First-principles data

Formula; Symmetry; Functional; Result
Mg2SnVO6; P1; hybrid DFT (HSE06); "calculated Eg (direct) 2.89 eV; calculated band gap in the presence of spin-orbit coupling 2.72 eV"
YMgPtAg; F-43m; DFT (r2SCAN); "elastic stiffness C11 124 GPa; elastic stiffness C12 79.3 GPa; elastic stiffness C44 16.4 GPa"